First-principles data

According to r2SCAN+rVV10, amorphous TaYZrOx (Ta:Y:Zr = 58:34:8) (remark: a learned potential made the glass) has a harmonic heat capacity (500 K) of 0.392 J/(g K) and a harmonic heat capacity (600 K) of 0.405 J/(g K).

According to r2SCAN+rVV10, amorphous Si–Se (11 at.% Si and 89 at.% Se) (remark: a learned potential made the glass) has a density of 3.95 g/cm³.